formula & symmetry & case & theory & remark & energy of formation [eV per atom] \\
\hline
U$_2$Ru$_2$Ga & No. 127 & - & LDA & - & -0.2 \\
Mn$_2$Ga$_2$S$_5$ & No. 164 & spins ferromagnetic & r2SCAN-L & doubtful: it includes the strain energy of another functional's geometry & -0.8 \\